DFT results

delta-manganese(II) orthogermanate
functional: r²SCAN+U
ρ: 5.66 g cm⁻³
decomposition energy ΔEd (compound minus competing phases): 10 meV per atom
measured: density 5.69 g/cm³ (high-pressure form, orthorhombic, X-ray density, X-ray diffraction)

CsVN2 in Fd-3m
functional: r²SCAN+rVV10, Reuss's bound at 300 K
BR (300 K, r2SCAN): 116.6 GPa